r2SCAN gives La$_{2}$Ni$_{3}$AuGa$_{4}$ (space group P-4m2, no. 115) a quadrupole coupling size (Au) of 66.5 MHz and a highest NQR line (Au) of 33.3 MHz.
r2SCAN predicts that CaCo$_{2}$In$_{5}$ (space group Immm, no. 71) has a quadrupole coupling size (Co) of 30.2 MHz and a highest NQR line (Co) of 5.78 MHz.